{"formula": "PbCuP2O7", "sg": "P21/c", "xc": "r²SCAN", "cell volume per atom [Å³ per atom]": 12.7}
{"formula": "Ti3Ni2Si4", "sg": "C2/m", "xc": "r²SCAN", "cell volume per atom [Å³ per atom]": 13.5}